First-principles data

Ti5 Zr1 in #15
functional: r2SCAN
bulk modulus K: 101 GPa